DFT results

| crystal | symmetry | system | functional | formation enthalpy [eV] |
|---|---|---|---|---|
| GaPt₆Ba₂Ge | R-3m | neutral gallium-on-platinum antisite defect, pure-element reservoirs, 30-atom supercell | PBEsol | 0.28 |